Task: estimate the DFT (r2SCAN) result for a neutral H interstitial defect (H_i) in BaMn2Sb2 (#139) (25-site supercell).
Answer: largest shift of a host atom 0.233 Å

Q: What does DFT (LDA) give for the (11-20) surface of YScAlN3 (P3m1) (9.5 Å film)?
A: The ionization energy is 3.47 eV.

Task: estimate the AM05 result for a (110)-oriented surface of YSc2N3 (#139) (d_slab = 9.3 Å).
Answer: surface energy 1.09 J/m2

Task: estimate the SevenNet-l3i5 (machine-learned potential) result for ordered Hf0.5Zr0.5SnO4 (#2).
Answer: energy of formation -2.50 eV/atom

Task: estimate the DFT (LDA) result for a substitutional Sb impurity at the Sn site (SbSn) in Si3Ge2Sn (#156) (on 1 of 4 sublattice sites).
Answer: substitution energy 0.48 eV

Q: What does DFT (r2SCAN) give for ordered TiSe0.5S0.5 (#44) (remark: doubtful: it includes the strain energy of another functional's geometry)?
A: The energy of formation is -1.45 eV/atom.

Task: estimate the HSE06@PBE result for a substitutional Au impurity at the Zn site (AuZn) in Zn2SiO4-II (on 1 of 8 sublattice sites).
Answer: theoretical gap between filled and empty levels 1.657 eV, net spin moment of the cell 1 μB and largest spin moment on one atom 0.445 μB

Task: estimate the PBE+D3 result for a substitutional P impurity at the As site (PAs) in Na3AsSe3 (#198) (on 1 of 4 sublattice sites) (remark: doubtful: it includes the strain energy of another functional's geometry).
Answer: substitution energy 0.10 eV

Task: estimate the DFT (PBE) result for a substitutional Na impurity at the Hf site (NaHf) in ordered Hf0.5Zr0.5N (#187) (25% Na-doped).
Answer: lattice constant a 3.179 Å, lattice constant c 5.485 Å, mean distance from the doped site to its 6 nearest neighbours 2.374 Å and change in volume per atom 0.707 %

Task: estimate the DFT (PBE) result for Ta2V3Mn (#166).
Answer: density of states within about 0.4 eV of the Fermi level 0.601 states/eV per atom

Q: What does DFT (PBEsol) give for cristobalite-like GeSe2 (#122)?
A: The volume is 26.7 Å³/atom.

Task: estimate the DFT (PBEsol) result for a (100)-oriented surface of ThGaSi (#119) (d_slab = 8.3 Å).
Answer: theoretical band gap 0.00 eV

Task: estimate the AM05 result for a substitutional O impurity at the C site (OC) (site 2 of 3) in Ti8C5 (#166) (on 1 of 20 sublattice sites) (remark: doubtful: it includes the strain energy of another functional's geometry).
Answer: substitution energy -4.33 eV

Task: estimate the PET-MAD-S 1.6 (machine-learned potential) result for Zr2TiWSi8 (#21).
Answer: shear modulus (Hill average) 104.4 GPa, Young's modulus (Hill average) 250.9 GPa and highest zone-centre vibration of the computed cell 425.5 cm⁻¹

Q: What does PBE+rVV10L give for NbMoSe4 (#187)?
A: The density of states within about 0.4 eV of the Fermi level is 0.393 states/eV per atom.

Q: What does DFT (PBE) give for a substitutional Te impurity at the Br site (TeBr) in matlockite-type SrFBr (#129) (on 1 of 8 sublattice sites)?
A: The net spin moment of the cell is 1 μB and the largest spin moment on one atom is 0.315 μB.

Task: estimate the DFT (PBEsol) result for the (11-20) surface of CdHgSeTe (P3m1) (8.9 Å film).
Answer: ionization energy 5.42 eV

Q: What does DFT (LDA) give for a substitutional Zr impurity at the Hf site (ZrHf) in Hf3NbN4 (#221) (16.7% Zr-doped)?
A: The density of states within about 0.4 eV of the Fermi level is 0.384 states/eV per atom.

Task: estimate the DFT (PBEsol) result for the (11-20) surface of WRu (R-3m) (4.1 Å film).
Answer: density of states within about 0.2 eV of the Fermi level 1.014 states/eV per atom

Q: What does DFT (PBEsol) give for a neutral Nb-on-Ti antisite defect (NbTi) in TiNbSi4 (#38) (supercell size: 30 atoms, reference: pure elements)?
A: The defect formation energy is 0.61 eV.

Task: estimate the rev-vdW-DF2 result for a sheet of Bi3SbTe6 (Cm) (1 layer).
Answer: ionization energy 5.43 eV

Q: What does DFT (PBE) give for a (11-20)-oriented surface of ordered Sn0.5Si0.5C (#156) (d_slab = 8.4 Å)?
A: The surface energy is 1.59 J/m2.

Q: What does DFT (LDA) give for a neutral Sb vacancy (site 2 of 2) in SnGeSb4Te8 (C2/m) (42-atom cell, from the pure elements) (remark: doubtful: it includes the strain energy of another functional's geometry)?
A: The defect formation energy is 1.90 eV.

Task: estimate the SCAN result for a neutral Sb vacancy (next to 3 Al and 1 Ga) in GaAl2Sb3 (P3m1) (24-atom cell, from the pure elements) (remark: doubtful: it includes the strain energy of another functional's geometry).
Answer: defect formation energy 3.68 eV

Q: What does PW91 give for a (11-20)-oriented surface of ordered AlP0.5As0.5 (#160) (d_slab = 9.9 Å)?
A: The theoretical smallest direct gap is 1.276 eV.

Q: What does DFT (LDA) give for a substitutional Au impurity at the Hg site (AuHg) in ordered Mg0.5Hg0.5In2S4 (#216) (on 1 of 4 sublattice sites) (remark: doubtful: the moment doesn't fit the electron count, so bands are partly filled on this k-mesh)?
A: The net spin moment of the cell is 0.514 μB and the largest spin moment on one atom is 0.086 μB.

Task: estimate the DFT (LDA) result for arsenopyrite-type CoSb2.
Answer: density of states within about 0.4 eV of the Fermi level 0.273 states/eV per atom

Task: estimate the DFT (PBE) result for BiSbSe2I2 (#26) (remark: doubtful).
Answer: hole mass (harmonic mean over directions) 0.622 m_e

Task: estimate the DFT (PBEsol) result for a (100)-oriented surface of Li4NiPdAs4 (#12) (d_slab = 18.9 Å).
Answer: surface energy 0.35 J/m2

Task: estimate the DFT (PBE) result for a 2D slab of GeGaSbTe4.
Answer: density of states within about 0.4 eV of the Fermi level 0.412 states/eV per atom

Q: What does PET-OMat-S (machine-learned potential) give for ordered Ta0.5Nb0.5P2 (#8)?
A: The volume is 16.2 Å³/atom.

Task: estimate the PBE+D3(BJ) result for a sheet of tetradymite-type Sb2SeTe2 (R-3m) (3 layers).
Answer: cleavage energy 0.47 J/m2